{"compound": "bare monoclinic HfO2(-111)", "system": "N atom (bonded to 2 C and Hf; one of 2 alike) of intact adsorbed Hf(NMe2)4, coverage 0.76 per nm²", "method": "r2SCAN+rVV10", "min. N-C bond distance [angstrom]": 1.44, "distance from N to its farthest bonded C neighbor [angstrom]": 1.45, "internuclear distance of the nitrogen-hafnium bond [angstrom]": 2.07, "height above the topmost non-hydrogen atom of the adsorbate-free surface [angstrom]": 2.7}